Calculated properties

With DFT (r2SCAN), we obtain for LaPt$_2$Sn$_2$ (space group #129) a ΔE$_f$ of -0.98 eV/atom.
Calculations on Sr$_2$ScTaO$_6$ (space group #123) with SevenNet-0 (machine-learned potential) yield a ΔE$_f$ of -3.19 eV/atom.
Calculations on the platinum ruthenium nickel silicide PtRuNiSi3 (space group Pm, monoclinic) with hybrid DFT (HSE06) yield a ΔE$_f$ of -0.64 eV/atom.
With hybrid DFT (HSE06), we obtain for In3BiTe2 (space group I4/mmm) (remark: doubtful: it includes the strain energy of another functional's geometry) a ΔE$_f$ of -0.23 eV/atom.
With PET-OMat-S (machine-learned potential), we obtain for Ni$_9$AlSn$_2$ (space group #139) (I4/mmm order with 56% unlike pairs) a ΔE$_f$ of -0.26 eV/atom.
With MACE-MPA-0 (machine-learned potential), we obtain for Hf$_2$WNi$_4$Ge$_4$ (space group #71) a ΔE$_f$ of -0.41 eV/atom.
With DFT (LDA), we obtain for Au$_5$Ag$_4$Sn (space group #156) (remark: doubtful: it includes the strain energy of another functional's geometry) a ΔE$_f$ of 0.23 eV/atom.
With DFT (r2SCAN), we obtain for Pb$_6$S$_5$ (space group #12) a ΔE$_f$ of -0.52 eV/atom.
Calculations on PbVS3 (space group Cmc21) with OFR2 (remark: doubtful: it includes the strain energy of another functional's geometry) yield a ΔE$_f$ of -0.76 eV/atom.
With DFT-PBEsol, we obtain for Mg2Cd4Se4TeS (space group Cm) a ΔE$_f$ of -0.74 eV/atom.
With rSCAN, we obtain for MnAs (space group P63/mmc) (remark: doubtful: it includes the strain energy of another functional's geometry) a ΔE$_f$ of -0.37 eV/atom. Experiment gives it a formation enthalpy of -57.7 kJ/mol, or -0.299 eV/atom (NiAs type, 298 K).
Calculations on RhNiAgIn$_3$ (space group #38) with BEEF-vdW yield a ΔE$_f$ of -0.11 eV/atom.
Calculations on C6H18Si2Po (space group C2/c) with r2SCAN+D3(BJ) yield a ΔE$_f$ of -0.23 eV/atom.
With hybrid DFT (HSE06), we obtain for Nb$_2$PtPd$_3$ (space group #25) (remark: doubtful: it includes the strain energy of another functional's geometry) a ΔE$_f$ of -0.63 eV/atom.
Calculations on Pb$_2$SnHg$_2$Se$_5$ (space group #160) with hybrid DFT (HSE06) (remark: doubtful: it includes the strain energy of another functional's geometry) yield a ΔE$_f$ of -0.36 eV/atom.
With r2SCAN+D3(BJ), we obtain for Ga$_2$STe$_2$ (space group #44) (remark: doubtful: it includes the strain energy of another functional's geometry) a ΔE$_f$ of -0.53 eV/atom.
Calculations on RuIrNi2Cu8 (space group I4/mmm) with hybrid DFT (HSE06) yield a ΔE$_f$ of 0.17 eV/atom.
With SevenNet-l3i5 (machine-learned potential), we obtain for Sn$_4$N$_5$ (space group #12) a ΔE$_f$ of 0.35 eV/atom.
With DFT-PBEsol, we obtain for Ni2AuAl4 (space group R-3m) a ΔE$_f$ of -0.39 eV/atom.
Calculations on ordered Ba$_{0.25}$Sr$_{0.25}$Ca$_{0.5}$S$_2$ (space group #89) with PBEsol+D3(BJ) (remark: doubtful: it includes the strain energy of another functional's geometry) yield a ΔE$_f$ of -1.61 eV/atom.
Calculations on ordered PbS$_{0.25}$Se$_{0.75}$ (space group #123) with PET-OMAD-S (machine-learned potential) yield a ΔE$_f$ of -0.53 eV/atom.
With TPSS, we obtain for Cd2Al2SiGeO8F2 (space group C2) (remark: doubtful: it includes the strain energy of another functional's geometry) a ΔE$_f$ of -2.41 eV/atom.
With DFT (r2SCAN), we obtain for GdLa$_2$O$_4$Cl (space group #123) a ΔE$_f$ of -3.58 eV/atom.
Calculations on MnCr$_4$Al (space group #216) with DFT (r2SCAN) yield a ΔE$_f$ of 0.28 eV/atom.